First-principles data

Compound	Case	Theory	Remark	Initial-state chemical shift of the O 1s binding energy from its mean in the defect-free film [eV]	O 1s binding energy shift without final-state effects, relative to the same atom in the absence of the defect [eV]
amorphous InGaZnO4 (cooled at 270 K/ps)	O atom (bonded to 2 In and 1 Zn; 3.17 Å from the defect) at interstitial H (charge +1; as a hydroxyl; nearest metals Zn at 2.5 Å, Zn at 2.5 Å, In at 2.7 Å, Ga at 3.0 Å and Ga at 3.0 Å)	DFT (r2SCAN)	not checked against measurements; a learned potential made the glass; without the cell's charged background, about 0.2 eV higher per unit of positive charge; with the core hole its sign may differ	-0.22	0.16